Computed values

DFT (PBEsol) run on Cs2NaFeBr6 [I4/mmm], point defect Na_i⁰, 30-atom cell (remark: not the ground state) finished: largest atomic shift in the host crystal = 0.606 angstrom
r2SCAN+D3(BJ) run on ordered Hf0.8Zr0.2S2 [P-3m1], point defect Zr_i⁰, 60-atom cell finished: largest atomic shift in the host crystal = 0.102 angstrom
DFT (r2SCAN) run on PbCd5S6 [Pm], point defect S_i⁰, 24-atom cell finished: largest atomic shift in the host crystal = 0.327 angstrom
DFT (r2SCAN) run on Ga2AlN3 [C2221], point defect H_i⁰, 48-atom cell finished: largest atomic shift in the host crystal = 0.172 angstrom
DFT (r2SCAN) run on orthorhombic Sr2Si, point defect H_i⁰, 24-atom cell finished: largest atomic shift in the host crystal = 0.419 angstrom
DFT (r2SCAN) run on SrRh4Si3 [P4/mmm], neutral Sr interstitial, 32-atom cell finished: largest atomic shift in the host crystal = 0.237 angstrom
DFT (PBEsol) run on MgIn9Ga2 [P4/mmm], point defect Ar_i⁰, 24-atom cell finished: largest atomic shift in the host crystal = 2.969 angstrom
DFT (r2SCAN) run on Sr2CoAuN [P4/mmm], point defect Au_Sr⁰, 30-atom cell finished: largest atomic shift in the host crystal = 0.211 angstrom
DFT (r2SCAN) run on Ca4Cu [P-1], point defect V_Ca⁰ (7-fold site), 30-atom cell finished: largest atomic shift in the host crystal = 0.511 angstrom
DFT (r2SCAN) run on ordered Sn0.125Ge0.75Si0.125 [Cm], point defect V_Si⁰ (next to 4 Ge), 48-atom cell finished: largest atomic shift in the host crystal = 1.949 angstrom
DFT (r2SCAN) run on Ba2CaAu [P4/mmm], point defect Ca_i⁰, 32-atom cell finished: largest atomic shift in the host crystal = 2.658 angstrom
DFT (r2SCAN) run on CdZn4SSe4 [I-4m2], point defect S_i⁰, 30-atom cell finished: largest atomic shift in the host crystal = 1.209 angstrom
DFT (r2SCAN) run on SrCa2PbTe4 [P2/m], point defect H_i⁰, 32-atom cell finished: largest atomic shift in the host crystal = 0.201 angstrom
hybrid DFT (HSE06) run on RbScS2O8 [P-3], point defect H_i⁰, 36-atom cell (remark: doubtful: the cells may differ in a second way, such as a distortion that only some of them made, so their differences needn't come from the stated change) finished: largest atomic shift in the host crystal = 0.232 angstrom
DFT (r2SCAN) run on Ca2HfPt7P3 [I-4m2], point defect Ca_i⁰, 26-atom cell (remark: doubtful: the result may have an error that comes from the set-up or the analysis) finished: largest atomic shift in the host crystal = 2.525 angstrom
DFT (r2SCAN) run on MgPd3Au12 [P4/mmm], point defect N_i⁰, 32-atom cell finished: largest atomic shift in the host crystal = 0.228 angstrom
DFT (r2SCAN) run on BeCdZn2S4 [R3m], point defect Cu_i⁰, 32-atom cell finished: largest atomic shift in the host crystal = 0.217 angstrom
hybrid DFT (HSE06) run on SrH4O2I2 [C2/m], point defect O_i⁰, 27-atom cell finished: largest atomic shift in the host crystal = 0.829 angstrom
DFT (r2SCAN) run on Y2ScGaN4 [C2/m], point defect H_i⁰, 32-atom cell finished: largest atomic shift in the host crystal = 0.455 angstrom
DFT (r2SCAN) run on In2Al3As4Sb [I-4m2], point defect Li_i⁰, 30-atom cell finished: largest atomic shift in the host crystal = 0.129 angstrom
DFT (r2SCAN) run on Mg2Ga [R32], point defect B_i⁰, 24-atom cell finished: largest atomic shift in the host crystal = 0.833 angstrom
DFT (r2SCAN) run on Ga6Al2N5As3 [P1], point defect As_i⁰, 32-atom cell finished: largest atomic shift in the host crystal = 1.471 angstrom
DFT (r2SCAN) run on CaY2SnN [P4/mmm], point defect N_i⁰, 30-atom cell finished: largest atomic shift in the host crystal = 0.211 angstrom
r2SCAN+rVV10 run on LiOsCl6 [C2/m], point defect H_i⁰, 32-atom cell finished: largest atomic shift in the host crystal = 0.342 angstrom
DFT (r2SCAN) run on Pb4Cd3SnSe8 [Pm], point defect Li_i⁰, 32-atom cell finished: largest atomic shift in the host crystal = 0.371 angstrom
DFT (r2SCAN) run on cubic perovskite CsVF3, point defect H_i⁰, 30-atom cell finished: largest atomic shift in the host crystal = 0.483 angstrom
DFT (r2SCAN) run on K2Na3AuO4 [C2/m], point defect K_i⁰, 30-atom cell finished: largest atomic shift in the host crystal = 0.606 angstrom
hybrid DFT (HSE06) run on K2SiH6 [Fm-3m], neutral F interstitial, 36-atom cell finished: largest atomic shift in the host crystal = 2.571 angstrom
DFT (r2SCAN) run on Ti6InBi [Pm-3], point defect He_i⁰, 32-atom cell finished: largest atomic shift in the host crystal = 0.173 angstrom
DFT (r2SCAN) run on AuCuSn2 [P1], neutral Cu interstitial, 24-atom cell finished: largest atomic shift in the host crystal = 0.176 angstrom
DFT (r2SCAN) run on CuSnAsS4 [Imma], point defect Cu_i⁰, 28-atom cell finished: largest atomic shift in the host crystal = 0.153 angstrom
DFT (r2SCAN) run on Pb3Sn3S4Se2 [P3m1], point defect V_Se⁰ (next to 3 Pb and 3 Sn), 36-atom cell (remark: doubtful: the cells may differ in a second way, such as a distortion that only some of them made, so their differences needn't come from the stated change) finished: largest atomic shift in the host crystal = 0.547 angstrom